PBEsol predicts that MgBiVO5 [P21/c] (+0.8% biaxial strain in the (001) plane) has a maximum first-shell bond length around vanadium of 1.736 angstrom and a (001) out-of-plane strain of -0.691 %.

r²SCAN gives WVCN [Pm] (on the lattice of WNbCN) an electronic density of states near the Fermi level (within about 0.2 eV) of 0.620 states/eV per atom.